Computed values

Within BEEF-vdW, tetragonal intermetallic IrRh5Pt4 (P4/mmm) is found to have a second-order elastic constant C33 of 344.6 GPa, a second-order elastic constant C44 of 133.9 GPa and a Poisson's ratio (Voigt–Reuss–Hill average) of 0.296.
Within r²SCAN, CrRu2Zn (P4/mmm) is found to have a second-order elastic constant C33 of 291.9 GPa, a second-order elastic constant C44 of 127.7 GPa and a Poisson's ratio (Voigt–Reuss–Hill average) of 0.347.
Within vdW-DF2, trigonal Hf2TiS4Se2 (P-3m1) is found to have a second-order elastic constant C33 of 31.28 GPa, a second-order elastic constant C44 of 6.70 GPa and a Poisson's ratio (Voigt–Reuss–Hill average) of 0.251.
Within GGA-PBEsol, tetragonal intermetallic Ba5Ga (P4/mmm) is found to have a second-order elastic constant C33 of 14.76 GPa, a second-order elastic constant C44 of 8.65 GPa, a Poisson's ratio (Voigt–Reuss–Hill average) of 0.234, a polycrystalline longitudinal sound velocity of 2.201 km s⁻¹, an isotropic aggregate VS of 1.296 km s⁻¹ and a Debye temperature (elastic) of 116.8 K.
trigonal Ti8Si2C3N3 (P-3m1) was studied in GGA-PBEsol, where its second-order elastic constant C33 equals 412.9 GPa, its second-order elastic constant C44 equals 180.3 GPa and its Poisson's ratio (Voigt–Reuss–Hill average) equals 0.210.
trigonal Ta7NbC4 (tantalum niobium carbide) (P3m1) was studied in GGA-PBEsol, where its second-order elastic constant C33 equals 506.6 GPa, its second-order elastic constant C44 equals 132.2 GPa and its Poisson's ratio (Voigt–Reuss–Hill average) equals 0.272.
Within r²SCAN, Sc2Co3Ga (P63/mmc) (remark: doubtful: the cells may be in different spin or electronic states, so their differences needn't come from the stated change) is found to have a second-order elastic constant C33 of 260.0 GPa and a second-order elastic constant C44 of 44.14 GPa.
Within HISS, tetragonal ZrRu2Ge2 (zirconium ruthenium germanide) (I4/mmm) is found to have a second-order elastic constant C33 of 327.2 GPa, a second-order elastic constant C44 of 62.28 GPa, a Poisson's ratio (Voigt–Reuss–Hill average) of 0.327, a polycrystalline longitudinal sound velocity of 5.831 km s⁻¹, an isotropic aggregate VS of 2.955 km s⁻¹ and a Debye temperature (elastic) of 389.5 K.